Calculated properties

| compound | symmetry | case | theory | isomer shift against CaSnO3 or SnO2 (Sn) [mm/s] | quadrupole splitting (Sn) [mm/s] | field gradient Vzz (Sn) [×10²¹ V/m²] | field gradient's asymmetry (Sn) |
|---|---|---|---|---|---|---|---|
| AuSn | I4/mmm | 119Sn Mössbauer spectrum | r²SCAN | 2.54 | -0.17 | 1.88 | 0.80 |
| Y₂ZnSn | P2₁/m | Mössbauer signal from 119Sn nuclei | r²SCAN | 1.76 | -0.28 | 3.04 | 0.85 |
| RbPuSn₂Br₈ | P-1 | Mössbauer signal from 119Sn nuclei | r²SCAN | 3.92 | 1.06 | -12.7 | 0.20 |
| Ta₅Ga₂Sn | Fmmm | Mössbauer signal from 119Sn nuclei | r²SCAN | 1.45 | -0.84 | 10.1 | 0.20 |
| CaPd4AuSn2 | R-3m | 119Sn Mössbauer spectrum | r²SCAN | 1.66 | -0.50 | 6.03 | 0.00 |
| MgIn₅Sn₂ | Pbam | Mössbauer signal from 119Sn nuclei | r²SCAN | 2.73 | -0.49 | 5.42 | 0.74 |
| Zr10NiSnSb4 | I422 | 119Sn Mössbauer spectrum | r²SCAN | 1.64 | -0.82 | 9.86 | 0.00 |
| Cs₂RbSn₂I₇ | I4/mmm | Mössbauer signal from 119Sn nuclei | r2SCAN+rVV10 | 3.86 | 0.06 | -0.68 | 0.00 |